## NiCuNaF6 (Pc), transition: Curie
PBE+U linear response, mean field results
mean-field T_C from linear-response exchange parameters: 679 K